DFT results

Ba2PtO4 (I41/acd) / r2SCAN / electrons per atom (filled shells, Ba 5p) 5.9 / band centre from the valence band top (filled shells, Ba 5p) -11.54 eV / electrons per atom (filled shells, Pt 5d) 7.7 / band centre from the valence band top (filled shells, Pt 5d) -4.07 eV / electrons per atom (filled shells, O 2p) 5.2 / band centre from the valence band top (filled shells, O 2p) -2.93 eV
Ca2CoH5 (I4mm) / r2SCAN / volume 11 Å³ per atom